Computed values

Formula, System, Theory, Remark, Result
Ti3AlC(001)–amorphous HfO2–Ti3AlC(001) junction, O atom (bonded to 3 Hf at 1.97 to 2.08 Å; 4.1 Å into the amorphous HfO2 from the electrode's outer plane) in a stack, PBEsol ΔSCF on r2SCAN geometries, atoms' shifts narrowly missed their lab check; one small model of the interface; the stack's own moments are left out; the oxide's binding energies are probably too high, "O 1s XPS peak position in binding energy (E_F = 0, calibrated to one measured peak) 531.25 eV"
adsorbate-free cubic-phase TaN(100) with structural distortion, "O atom (bonded to C, and to Ta of the surface) of intact adsorbed HCOOH, adsorbed at an areal density of 0.65/nm²", RPBE ΔSCF on r2SCAN+rVV10 geometries, "its lab check passed, but had no case like this; the thin slab distorts; the surface is metastable, as it has a lower form; the slab is probably too thin, so it may be 0.4 eV off; at best metastable, as a reacted form is lower", BE(O 1s) relative to the Fermi edge with single-line experimental calibration 531.72 eV
hydroxylated (-111) surface of monoclinic HfO2 with 2.3 terminal and 2.3 bridging OH groups per nm², "surface O atom (bonded to 3 Hf, and to Hf of the adsorbate; 1.3 Å below the adsorbate-free surface's top heavy atom) beside the adsorbed product of the step O-Hf(NMe2)3* + H2O → O-Hf(NMe2)2(OH)* + HNMe2 (earlier: Hf(NMe2)4 binds at O-H and loses NMe2 as HNMe2), adsorbed at an areal density of 0.76/nm²", HSE06 ΔSCF on r2SCAN+rVV10 geometries, "its lab check passed, but had no case like this; the product may have lower forms", "O 1s core-level binding energy (CLBE, from the surface's pre-adsorption vacuum level, aligned to one measured peak) 535.26 eV; O 1s chemical shift referenced to the substrate's own O 1s line 0.07 eV"
(101) face of alpha-cristobalite SiO2 carrying 4.9 hydroxyls per square nanometre as single silanols, "surface O atom (bonded to Si, and to Si of the adsorbate; level with the adsorbate-free surface's top heavy atom) beside the adsorbed product of the step O-H* + SiH(NMe2)3 → O-Si(NMe2)3* + H2, adsorbed at an areal density of 0.61/nm²", HSE06 ΔSCF on r2SCAN+rVV10 geometries, "its lab check passed, but had no case like this; the product may have lower forms", "O 1s core-level binding energy (CLBE, from the surface's pre-adsorption vacuum level, aligned to one measured peak) 537.47 eV; O 1s chemical shift referenced to the substrate's own O 1s line -0.48 eV"
"Si(100)-(2×1), with one OH and one H on each dimer, and every OH on the same side of the row", "surface O atom (bonded to H and Si, and to Hf of the adsorbate; donating an H bond to O; level with the adsorbate-free surface's top heavy atom) beside intact adsorbed HfI4, coverage 0.85 per nm²", HSE06 ΔSCF on r2SCAN+rVV10 geometries, "its lab check passed, but had no case like this", "O 1s core-level binding energy (CLBE, from the surface's pre-adsorption vacuum level, aligned to one measured peak) 537.42 eV"
amorphous Al2O3 with 7.2 OH per nm², "O atom (bonded to C, and to Al of the surface) of intact adsorbed butanal, coverage 0.90 per nm²", HSE06 ΔSCF on r2SCAN+rVV10 geometries, "one small patch, and a learned potential made the glass; the surface is metastable, as it has a lower form; less sure, as electrons probably drifted into a level that the hole pulls down", "O 1s core-level binding energy (CLBE, from the surface's pre-adsorption vacuum level, aligned to one measured peak) 538.80 eV; O 1s chemical shift referenced to the substrate's own O 1s line 2.81 eV"
a-InGaZnO4 (6.9 OH/nm²), "O atom (in C2H7InNO; bonded to H and In; accepting an H bond from O, donating an H bond to O) of the adsorbed product of the step O-In(NMe2)2* + H2O → O-In(NMe2)(OH)* + HNMe2 (earlier: In(NMe2)3 monomer binds at O-H and loses NMe2 as HNMe2), adsorbed at an areal density of 0.86/nm²", r2SCAN ΔSCF on r2SCAN+rVV10 geometries, "its lab check passed, but had no case like this; one small patch, and a learned potential made the glass; the surface is metastable, as it has a lower form; the product may have lower forms", "O 1s core-level binding energy (CLBE, from the surface's pre-adsorption vacuum level, aligned to one measured peak) 536.30 eV; O 1s chemical shift referenced to the substrate's own O 1s line 1.75 eV; ΔBE_initial(O 1s) vs. substrate peak 0.65 eV; final-state relaxation term in BE(O 1s) − BE(substrate O 1s) 1.10 eV"
Ru(0001) surface with a 1/4 ML p(2×2) oxygen adlayer in hcp hollow sites, "O atom (bonded to S, and to Ru of the surface) of intact adsorbed MeSO3H, adsorbed at an areal density of 0.99/nm²", r2SCAN ΔSCF on r2SCAN+rVV10 geometries, "its lab check passed, but had no case like this; at best metastable, as a reacted form is lower", BE(O 1s) relative to the Fermi edge with single-line experimental calibration 532.02 eV
clean NiAl(110) surface, "O atom (bonded to C, and to Al of the surface) of intact adsorbed CF3COOH, adsorbed at an areal density of 1.08/nm²", r2SCAN ΔSCF on r2SCAN+rVV10 geometries, "its lab check passed, but had no case like this", BE(O 1s) relative to the Fermi edge with single-line experimental calibration 530.79 eV
hydroxylated monoclinic ZrO2(-111) surface (4.5 bridging OH/nm²), "surface O atom (bonded to 3 Zr, and to Mo of the adsorbate; 0.8 Å below the adsorbate-free surface's top heavy atom) beside intact adsorbed MoO2Cl2, adsorbed at an areal density of 0.75/nm²", HSE06 ΔSCF on r2SCAN+rVV10 geometries, "its lab check passed, but had no case like this; a bond of the surface opens", "O 1s core-level binding energy (CLBE, from the surface's pre-adsorption vacuum level, aligned to one measured peak) 535.29 eV; O 1s chemical shift referenced to the substrate's own O 1s line 0.65 eV"
amorphous Al2O3 between Ru(0001) electrodes, O atom (bonded to 1 Al at 1.72 Å and 1 Ru at 1.95 Å with an angle of 116°; 1.9 Å into the amorphous Al2O3 from the electrode's outer plane) in a stack, LAK ΔSCF on r2SCAN geometries, "atoms' shifts narrowly missed their lab check; one small model of the interface; the stack has a lower, rebuilt form; the oxide's binding energies are probably too high", "O 1s XPS peak position in binding energy (E_F = 0, calibrated to one measured peak) 529.12 eV"
bare (110)-oriented molybdenum surface, "O atom (in CO; bonded to C, and to Mo of the surface) of reacted CO2 (split into O (on Mo) and CO (on Mo)), adsorbed at an areal density of 0.89/nm²", RPBE ΔSCF on r2SCAN+rVV10 geometries, other products may be lower, BE(O 1s) relative to the Fermi edge with single-line experimental calibration 531.03 eV